With r2SCAN, we obtain for Ar at the (10-11)[1-210] symmetric tilt grain boundary in hcp Ru (substituting on the most open Ru site, one solute atom per 0.66 nm²) (remark: this method missed its lab check) an E_seg relative to a substitutional site in bulk Ru (negative if bound) of -0.63 eV.
Calculations on tin segregated at the Ru(0001)∥Si-terminated 3C-SiC(111) coincidence interface (solute occupying the most compressed Ru site, one per 0.76 nm², surface cells matched 4:3, rotated by 30°, SiC strained 1.4% and 1.4%) with r2SCAN (remark: not checked against measurements; an idealized interface, with no sites tried inside the SiC) yield an E_seg relative to a substitutional site in bulk Ru (negative if bound) of 0.40 eV.
With r2SCAN, we obtain for Ni segregated to the coincidence interface between Ru(0001) and TiN(001) (substituting on the most open Ru site, one solute atom per 1.01 nm², matched at 16:11 surface cells, rotated by 4.3°, TiN strained by 3.1% and -0.2%) (remark: not checked against measurements; an idealized interface, with no sites tried inside the TiN) an E_seg relative to a substitutional site in bulk Ru (negative if bound) of -0.02 eV.
With r2SCAN, we obtain for Al at the coincidence interface of Ru(0001) with O-terminated α-quartz SiO2(0001) (one solute atom per 0.82 nm², matched at 13:4 surface cells, rotated by 13.9°, SiO2 strained by -0.9% and -0.9%) (remark: not checked against measurements; an idealized interface, with no sites tried inside the SiO2; may depend strongly on the coverage) a min E_seg vs. substitutional solute in bulk Ru (E_seg < 0: segregation favored) of -3.00 eV.